- ε-TaN(10-11), N-terminated, with one top-plane N replaced by Mg, structural relaxation displaces magnesium from the site: rev-vdW-DF2 height of Mg relative to the top atomic plane of the clean surface 1.10 angstrom, off-site relaxation distance of magnesium 1.82 angstrom, r(Mg–nearest N) 2.28 angstrom, r(Mg–nearest Ta) 2.89 angstrom, Mg Bader charge 0.90 e, maximum atomic displacement d_max in the host 0.13 angstrom